Compound	Symmetry	Theory	Mean Bader atomic volume of barium [Å3]	Mean Bader atomic volume of magnesium [Å3]	Mean Bader atomic volume of bismuth [Å3]	Mean Bader atomic volume of arsenic [Å3]
Ba2MgBiAs	Cmc2_1, #36	r2SCAN+rVV10	31.5	8.9	56.4	51.7